First-principles data

crystal; space group; theory; result
tetragonal MoPt3Al2; P4/mmm; PET-OMat-S (machine-learned potential); energy of formation -0.71 eV/atom
In5P3Sb2; R3m; DFT (PBEsol); "elastic constant C44 21.92 GPa; Poisson's ratio (Hill average) 0.305; Vickers hardness (empirical estimate) 3.651 GPa; longitudinal speed of sound in a polycrystal 4.057 km/s; transverse speed of sound in a polycrystal 2.150 km/s; elastic Debye temperature 233.1 K"